First-principles data

r2SCAN meta-GGA predicts that Ti3Ta3Sn2 in R32 has an ωp of 3.18 eV, a Fermi-surface rms average of vF of 2.38 ×10⁵ m/s, a ρ0 × λ of 12.8 ×10⁻¹⁶ Ω m², a lowest plasma frequency ωp of 3.13 eV, a maximum plasma frequency of 3.20 eV and an electrical resistivity times electron mean free path (ρ·λ) for transport along the best axis of 12.8 ×10⁻¹⁶ Ω m². r2SCAN meta-GGA gives Sr3MgPtO6 in R-3c a second-order elastic constant C11 of 207 GPa, a second-order elastic constant C12 of 78.0 GPa, a second-order elastic constant C13 of 62.7 GPa, a second-order elastic constant C33 of 254 GPa, a second-order elastic constant C44 of 61.3 GPa and a second-order elastic constant C14 of 7.6 GPa.